1. orthorhombic Sn3Si6C (space group Imm2, No. 44): HSE12s calculated band-gap energy 0.00 eV